DFT results

r2SCAN ΔSCF run on low-density a-InGaZnO4 model with ρ = 5.53 g·cm⁻³, pristine structure from quench run 2 (remark: such values missed their lab check; a learned potential made the glass) finished: change in the mean binding-energy difference O 1s less In 3d (relative to crystalline In2O3) = 0.26 eV, change in the mean binding-energy difference O 1s less Ga 2p (relative to crystalline β-Ga2O3) = -0.20 eV, change in the mean binding-energy difference O 1s less Zn 2p (relative to crystalline ZnO) = -0.32 eV
HSE06 ΔSCF on r2SCAN geometries run on amorphous mixed oxide of indium, gallium and zinc in the atomic proportions 4:1:1, pristine structure from quench run 4 (remark: such values missed their lab check; a learned potential made the glass) finished: change in the mean binding-energy difference O 1s less In 3d (relative to crystalline In2O3) = -0.04 eV, change in the mean binding-energy difference O 1s less Ga 2p (relative to crystalline β-Ga2O3) = -0.50 eV, change in the mean binding-energy difference O 1s less Zn 2p (relative to crystalline ZnO) = -0.49 eV
LAK ΔSCF on r2SCAN geometries run on amorphous mixed oxide of indium, gallium and zinc in the atomic proportions 1:2:1, pristine structure from quench run 3 (remark: such values missed their lab check; a learned potential made the glass) finished: change in the mean binding-energy difference O 1s less In 3d (relative to crystalline In2O3) = 0.20 eV, change in the mean binding-energy difference O 1s less Ga 2p (relative to crystalline β-Ga2O3) = -0.25 eV, change in the mean binding-energy difference O 1s less Zn 2p (relative to crystalline ZnO) = -0.14 eV
HSE06 ΔSCF on r2SCAN geometries run on amorphous In-Ga-Zn oxide (In:Ga:Zn = 5:1:3), defect-free, quenched sample 2 (remark: such values missed their lab check; a learned potential made the glass) finished: change in the mean binding-energy difference O 1s less In 3d (relative to crystalline In2O3) = -0.03 eV, change in the mean binding-energy difference O 1s less Ga 2p (relative to crystalline β-Ga2O3) = -0.42 eV, change in the mean binding-energy difference O 1s less Zn 2p (relative to crystalline ZnO) = -0.55 eV
LAK ΔSCF on r2SCAN geometries run on amorphous mixed oxide of indium, gallium and zinc in the atomic proportions 2:1:2, pristine structure from quench run 2 (remark: such values missed their lab check; a learned potential made the glass) finished: change in the mean binding-energy difference O 1s less In 3d (relative to crystalline In2O3) = -0.01 eV, change in the mean binding-energy difference O 1s less Ga 2p (relative to crystalline β-Ga2O3) = -0.36 eV, change in the mean binding-energy difference O 1s less Zn 2p (relative to crystalline ZnO) = -0.43 eV
HSE06 ΔSCF on r2SCAN geometries run on In2O3 in the amorphous state, pristine structure from quench run 4 (remark: such values missed their lab check; a learned potential made the glass) finished: change in the mean binding-energy difference O 1s less In 3d (relative to crystalline In2O3) = -0.10 eV
HSE06 ΔSCF on r2SCAN geometries run on amorphous indium-gallium oxide (2:1 In:Ga), pristine structure from quench run 2 (remark: such values missed their lab check; a learned potential made the glass) finished: change in the mean binding-energy difference O 1s less In 3d (relative to crystalline In2O3) = -0.03 eV, change in the mean binding-energy difference O 1s less Ga 2p (relative to crystalline β-Ga2O3) = -0.39 eV
HSE06 ΔSCF on r2SCAN geometries run on amorphous mixed oxide of indium, gallium and zinc in the atomic proportions 1:1:2, pristine structure from quench run 4 (remark: such values missed their lab check; a learned potential made the glass) finished: change in the mean binding-energy difference O 1s less In 3d (relative to crystalline In2O3) = 0.10 eV, change in the mean binding-energy difference O 1s less Ga 2p (relative to crystalline β-Ga2O3) = -0.10 eV, change in the mean binding-energy difference O 1s less Zn 2p (relative to crystalline ZnO) = -0.29 eV
LAK ΔSCF on r2SCAN geometries run on amorphous mixed oxide of indium, gallium and zinc in the atomic proportions 3:1:2, pristine structure from quench run 1 (remark: such values missed their lab check; a learned potential made the glass) finished: change in the mean binding-energy difference O 1s less In 3d (relative to crystalline In2O3) = -0.05 eV, change in the mean binding-energy difference O 1s less Ga 2p (relative to crystalline β-Ga2O3) = -0.44 eV, change in the mean binding-energy difference O 1s less Zn 2p (relative to crystalline ZnO) = -0.45 eV
LAK ΔSCF on r2SCAN geometries run on amorphous mixed oxide of indium, gallium and zinc in the atomic proportions 5:1:6, pristine structure from quench run 4 (remark: such values missed their lab check; a learned potential made the glass) finished: change in the mean binding-energy difference O 1s less In 3d (relative to crystalline In2O3) = -0.06 eV, change in the mean binding-energy difference O 1s less Ga 2p (relative to crystalline β-Ga2O3) = -0.50 eV, change in the mean binding-energy difference O 1s less Zn 2p (relative to crystalline ZnO) = -0.50 eV
HSE06 ΔSCF on r2SCAN geometries run on amorphous mixed oxide of indium, gallium and zinc in the atomic proportions 2:2:1, pristine structure from quench run 5 (remark: such values missed their lab check; a learned potential made the glass) finished: change in the mean binding-energy difference O 1s less In 3d (relative to crystalline In2O3) = -0.02 eV, change in the mean binding-energy difference O 1s less Ga 2p (relative to crystalline β-Ga2O3) = -0.29 eV, change in the mean binding-energy difference O 1s less Zn 2p (relative to crystalline ZnO) = -0.42 eV
HSE06 ΔSCF on r2SCAN geometries run on amorphous indium-zinc oxide (1:1 In:Zn), pristine structure from quench run 1 (remark: such values missed their lab check; a learned potential made the glass) finished: change in the mean binding-energy difference O 1s less In 3d (relative to crystalline In2O3) = -0.01 eV, change in the mean binding-energy difference O 1s less Zn 2p (relative to crystalline ZnO) = -0.53 eV